DFT results

| Formula | System | Functional | Remark | Result |
|---|---|---|---|---|
| TiN (100), bare | reaction C2H3O2* + H2 → AcOH + H* at a full inhibitor layer of acetic acid (bound by AcOH → C2H3O2* + ½ H2; 5.6 per nm²), in-plane cell area 1.78 nm² | rev-vdW-DF2//r2SCAN+rVV10 | r2SCAN+rVV10 missed its lab check on layers' densities and losses; a lower path may exist; the saddle may be that of another motion; the top comes before the co-reactant splits | activation energy from the adsorbed state 1.23 eV; transition-state energy referenced to the reactants at infinite separation 1.13 eV |
| amorphous HfO2 with 6.7 OH per nm² | reaction Hf(NMe2)4 → HfC8H24N4(H)* (in which the surface's O-H bond parts, with what it took from the surface in brackets; Hf(NMe2)4 = tetrakis(dimethylamido)hafnium) at a full inhibitor layer of butanoic acid (bound by nPrCOOH + OH* → C4H7O2* + H2O; 5.0 per nm²), 1.19 nm² cell | r2SCAN+rVV10 | not checked against measurements; a product has no bond to the surface, and might desorb; a surface atom is drawn up, over an unknown barrier; one patch of a glass that a learned potential made | ΔE, separated reactants → adsorbed products 2.33 eV |
| bare tungsten(110) | reaction HfCl4 → HfCl3* + Cl* at a full inhibitor layer of (tert-butyl)(dimethylamino)dimethylsilane (bound by SiMe2(tBu)(NMe2) → SiC8H20N* + ½ H2; 2.0 per nm²), in-plane cell area 1.48 nm² | r2SCAN+rVV10 | not checked against measurements; the inhibitors move aside, over an unknown barrier | ΔE, separated reactants → adsorbed products -1.22 eV |
| a-SiO$_2$ (4.1 OH/nm²) | reaction O-H* + Ru(EtCp)2 → O-Ru(EtCp)* + EtCpH (Ru(EtCp)2 = bis(ethylcyclopentadienyl)ruthenium) at a full inhibitor layer of 1,2,4-triazole (bound by triazole + OH* → C2H2N3* + H2O; 3.4 per nm²), less one molecule per cell,, lateral cell area 1.45 nm², under 10 Pa of gas | transition-state theory on r2SCAN+rVV10 | not checked against measurements; one patch of a glass that a learned potential made; the slab has a lower form; with estimated vibrations | log10 of the pre-exponential factor for product desorption in s⁻¹ at 250 °C 20.5 |
| bare copper(100) | bis(ethylcyclopentadienyl)ruthenium adsorbed on a full inhibitor layer of aniline (bound by aniline → C6H6N* + ½ H2; 3.9 per nm²), in-plane cell area 1.01 nm² | transition-state theory on optB88-vdW//r2SCAN+rVV10 | not checked against measurements; crowded by its periodic images; with estimated vibrations | Arrhenius activation energy of molecular desorption at 250 °C 0.97 eV; log10 of the first-order rate constant for molecular desorption in s⁻¹ at 150 °C 6.6; log10 of the first-order rate constant for molecular desorption in s⁻¹ at 250 °C 8.9; log10 of the first-order rate constant for molecular desorption in s⁻¹ at 350 °C 10.4 |
| bare ruthenium(0001) | reaction MeSO3H → CH3O3S* + H* (by C-H scission; MeSO3H = methanesulfonic acid), in-plane cell area 1.01 nm² | optB88-vdW//r2SCAN+rVV10 | r2SCAN+rVV10 missed its lab check on barriers | transition-state energy referenced to the reactants at infinite separation -0.17 eV |